Calculations on a free-standing (100) film of 6 cation layers cut from monoclinic (P21/c) ZrO2 (1×2 cell, bare) with one-shot HSE06 on r²SCAN+rVV10 orbitals and geometries (remark: not checked against measurements; the k-mesh can miss a band edge) yield an electron affinity (from the bulk band edge, mean of both faces) of 3.20 eV. Calculations on a free-standing (001) film of 6 cation layers cut from polar orthorhombic (Pca21) HfO2 (polar axis c, at +1.5% biaxial strain, with 1 × (OH⁻ added on the positive face and H⁺ added on the negative face) per 27 Å² cell) with one-shot HSE06 on r²SCAN+rVV10 orbitals and geometries (remark: not checked against measurements; sensitive to the arrangement of H; the k-mesh can miss a band edge) yield an electron affinity (from the bulk band edge, polarization's positive face) of 1.46 eV and an electron affinity (from the bulk band edge, polarization's negative face) of 1.16 eV. With HSE06 on r²SCAN+rVV10 geometries, we obtain for an isolated slab with 8 metal-atom layers built from bulk P21/c Hf₀.₅Zr₀.₅O₂ in the (011) orientation (clean slab, biaxial strain ε = +3%, Hf planes alternating with Zr planes) (remark: not checked against measurements; the k-mesh can miss a band edge) an electron affinity (from the bulk band edge, face with the higher vacuum level) of 1.60 eV and an electron affinity (from the bulk band edge, face with the lower vacuum level) of 1.54 eV. Calculations on a freestanding anatase (I41/amd) TiO₂ (112) slab with 6 cation layers (pristine surface) with HSE06 on r²SCAN+rVV10 geometries (remark: not checked against measurements; the k-mesh can miss a band edge) yield an electron affinity (from the bulk band edge, mean of both faces) of 5.26 eV.